Computed values

Q: What does HSE06 give for rock-salt NbC (+1.5% [111] uniaxial strain)?
A: The density of states within about 0.2 eV of the Fermi level is 0.288 states/eV per atom, the mean Fermi velocity is 10.21 10⁵ m/s, the energy relative to the unstrained cell is 4.142 meV/atom and the uniaxial stress, positive in tension is 7.642 GPa.

Q: What does PBEsol give for NiAs-type PtSn [P63/mmc] (+1.5% biaxial strain in the (0001) plane)?
A: The density of states within about 0.2 eV of the Fermi level is 0.374 states/eV per atom, the mean Fermi velocity is 9.737 10⁵ m/s, the energy relative to the unstrained cell is 7.533 meV/atom and the mean in-plane stress, positive in tension is 3.767 GPa.

Q: What does LDA give for MgGa2 [R32, #155]?
A: The density of states within about 0.2 eV of the Fermi level is 0.329 states/eV per atom.

Q: What does r2SCAN give for Zr2NiP [Amm2]?
A: The density of states within about 0.2 eV of the Fermi level is 0.724 states/eV per atom, the mean Fermi velocity is 2.918 10⁵ m/s, the Drude plasma energy (mean over directions) is 3.230 eV and the resistivity times mean free path, ρλ (mean over directions) is 15.11 10⁻¹⁶ Ω m².

Task: estimate the r²SCAN+SOC result for ScAgSn [P63mc].
Answer: density of states within about 0.2 eV of the Fermi level 0.201 states/eV per atom

Task: estimate the HISS result for TiMoN [P4/nmm, #129].
Answer: density of states within about 0.2 eV of the Fermi level 0.341 states/eV per atom, shear modulus (Hill average) 167.5 GPa, Young's modulus (Hill average) 422.7 GPa, elastic constant C11 555.8 GPa, elastic constant C12 96.32 GPa and elastic constant C13 201.9 GPa

Q: What does LDA give for MgAuZn2 [I4/mmm, #139] (constrained to the MgPdZn2 lattice)?
A: The density of states within about 0.2 eV of the Fermi level is 0.273 states/eV per atom and the mean Fermi velocity is 9.858 10⁵ m/s.

Task: estimate the HISS+SOC result for ZrTi2InC [P4/mmm].
Answer: density of states within about 0.2 eV of the Fermi level 0.580 states/eV per atom